Computed values

[r2SCAN-D4/SMD//B3LYP-D4] Si-O scission of Si(CF₃)(OH)₂-OSiH₃ by H2O aided by H₃PO₄ in water, modelling a low-k film or a silane-derived monolayer, 3 additional explicit water molecules, 1 M etchant, associative mechanism (remark: this method missed its lab check): Δ‡G at 25 °C (greatest increase from the reactants or any preceding local minimum) = 44.6 kJ mol⁻¹, log10 of the per-bond transition state theory rate in s⁻¹ at 25 °C in 1 M etchant = 5.0
[ωB97M-V/SMD//B3LYP-D4] aqueous Si-N acid hydrolysis of Si(NH₂)₂(OH)-NHSiH₃ (SiN cluster model) with H₃O⁺, 2 additional explicit water molecules, 1 M etchant, associative mechanism (remark: this method missed its lab check; probably overstates the barrier, as another protonated group would leave first; ωB97M-V's Si-N barriers are far below those from measured etch rates): Δ‡G at 25 °C (greatest increase from the reactants or any preceding local minimum) = 60.5 kJ mol⁻¹, log10 of the per-bond transition state theory rate in s⁻¹ at 25 °C in 1 M etchant = 2.2